DFT results

transition-state theory on PBEsol run on a single Fe adatom at a B step (with a triangular microfacet) of Rh(111) (remark: the same calculation in r2SCAN+rVV10 missed its lab check on barriers) finished: terrace site-to-site jump frequency per path at 25 °C = 7.2e+08 s⁻¹, terrace site-to-site jump frequency per path at 100 °C = 3.8e+09 s⁻¹, terrace site-to-site jump frequency per path at 250 °C = 2.5e+10 s⁻¹, terrace site-to-site jump frequency per path at 400 °C = 7.2e+10 s⁻¹